- 1T-ZrSe2 (P-3m1): r²SCAN+D4 with the gap of HSE06, with independent particles imaginary part of the film's refractive index at 193 nm 2.21, optical constant n of the film at a wavelength of 193 nm 2.02
- rock-salt HfC (Fm-3m): r²SCAN, with independent particles imaginary part of the film's refractive index at 193 nm 1.70, optical constant n of the film at a wavelength of 193 nm 2.14